{"formula": "Sn3S2Cl2", "sg": "C2/m", "xc": "optB86b-vdW", "density [g/cm³]": 4.31, "energy above competing phases [meV/atom]": 49}
{"formula": "NbO(AsO4)", "sg": "P4/n", "xc": "r2SCAN", "density [g/cm³]": 4.67, "energy above competing phases [meV/atom]": -49, "cohesive energy [eV/atom]": 5.47}
{"formula": "Be2Si2Sb3P", "sg": "C2", "xc": "r2SCAN+rVV10", "density [g/cm³]": 4.40, "energy above competing phases [meV/atom]": 67, "cohesive energy [eV/atom]": 3.71}
{"formula": "V2WCr", "sg": "F-43m", "xc": "r2SCAN", "density [g/cm³]": 10.50, "energy above competing phases [meV/atom]": 58, "cohesive energy [eV/atom]": 5.19, "states at Fermi level [per eV per atom]": 0.97}
{"formula": "LuFe4B", "sg": "No. 191", "xc": "r2SCAN", "density [g/cm³]": 8.89, "energy above competing phases [meV/atom]": 34, "cohesive energy [eV/atom]": 5.05, "states at Fermi level [per eV per atom]": 0.36}
{"formula": "K2ZnTe2", "sg": "Ibam", "xc": "r2SCAN+rVV10", "density [g/cm³]": 3.81, "energy above competing phases [meV/atom]": -51, "cohesive energy [eV/atom]": 2.74}
{"formula": "Ti5CuBi3", "sg": "No. 193", "xc": "revTPSS", "density [g/cm³]": 9.36, "states at Fermi level [per eV per atom]": 0.56}
{"formula": "Ca4Bi2O", "sg": "No. 139", "xc": "r2SCAN+rVV10", "density [g/cm³]": 5.40, "energy above competing phases [meV/atom]": -65, "cohesive energy [eV/atom]": 4.16}
{"formula": "TiMo2C2", "sg": "No. 15", "xc": "r2SCAN", "density [g/cm³]": 7.49, "energy above competing phases [meV/atom]": 105, "cohesive energy [eV/atom]": 6.64, "states at Fermi level [per eV per atom]": 0.42}
{"formula": "CaIr2Ge2", "sg": "No. 139", "xc": "r2SCAN", "density [g/cm³]": 10.55, "energy above competing phases [meV/atom]": -99, "cohesive energy [eV/atom]": 5.54, "states at Fermi level [per eV per atom]": 0.25}
{"formula": "LiPd2Ag3", "sg": "No. 123", "xc": "r2SCAN+rVV10", "density [g/cm³]": 9.69, "energy above competing phases [meV/atom]": 72, "cohesive energy [eV/atom]": 3.44, "states at Fermi level [per eV per atom]": 0.20}
{"formula": "PtTeICl", "sg": "P21/m", "xc": "rev-vdW-DF2", "density [g/cm³]": 7.84, "energy above competing phases [meV/atom]": -31}
{"formula": "CaPbTi2O6", "sg": "No. 38", "xc": "PBEsol", "density [g/cm³]": 5.86, "energy above competing phases [meV/atom]": 16}
{"formula": "LiSbS", "sg": "No. 129", "xc": "HSEsol", "density [g/cm³]": 4.00, "energy above competing phases [meV/atom]": 44}
{"formula": "Ac5GeTe4", "sg": "I4/m", "xc": "r2SCAN+rVV10", "density [g/cm³]": 7.75, "energy above competing phases [meV/atom]": 8, "cohesive energy [eV/atom]": 5.00, "states at Fermi level [per eV per atom]": 0.48}
{"formula": "Zr2MoSi2", "sg": "P4/mbm", "xc": "r2SCAN", "density [g/cm³]": 6.49, "energy above competing phases [meV/atom]": 8, "cohesive energy [eV/atom]": 6.11, "states at Fermi level [per eV per atom]": 0.31}
{"formula": "TiIn", "sg": "P4/mmm", "xc": "r2SCAN", "density [g/cm³]": 6.97, "energy above competing phases [meV/atom]": -26, "cohesive energy [eV/atom]": 3.80, "states at Fermi level [per eV per atom]": 0.37}
{"formula": "Ta2O5", "sg": "No. 5", "xc": "r2SCAN", "density [g/cm³]": 9.34, "energy above competing phases [meV/atom]": 413, "cohesive energy [eV/atom]": 6.98, "experiment": "Ta2O5 (phase not stated): density = 8.2 g/cm³ (given as specific gravity); Ta2O5 (rhombic): cohesive energy = 7.1745 eV per atom (0 K)"}
{"formula": "YSb3Te6", "sg": "No. 160", "xc": "r2SCAN+D4", "density [g/cm³]": 6.07, "energy above competing phases [meV/atom]": 20}
{"formula": "Sr2CuO4", "sg": "No. 139", "xc": "r2SCAN", "density [g/cm³]": 5.54, "energy above competing phases [meV/atom]": 33, "cohesive energy [eV/atom]": 4.71}
{"formula": "SrZnSe2", "sg": "No. 38", "case": "ISPIN = 1", "xc": "r2SCAN+rVV10", "density [g/cm³]": 4.90, "cohesive energy [eV/atom]": 3.72}
{"formula": "Tl6TeO6", "sg": "R-3", "xc": "r2SCAN+U", "density [g/cm³]": 9.50, "energy above competing phases [meV/atom]": -40}
{"formula": "AgCr2Se4", "sg": "No. 227", "xc": "r2SCAN", "density [g/cm³]": 5.77, "energy above competing phases [meV/atom]": -22, "cohesive energy [eV/atom]": 3.50, "states at Fermi level [per eV per atom]": 0.39}
{"formula": "K6PbSe4", "sg": "No. 186", "xc": "r2SCAN", "density [g/cm³]": 3.16, "energy above competing phases [meV/atom]": 0, "cohesive energy [eV/atom]": 2.84}